Simulation summary

Calculations on Fe in an interstitial position in beta-silicon nitride (space group P6_3/m) (defect charge +2, spin magnetic moment 4 μB) with DFT-r2SCAN yield a Fe-N bond length (4 nearest N atoms) of 2.38 Å and an iron–nitrogen separation for the 5th to 6th closest neighbouring nitrogen atoms of 2.40 Å.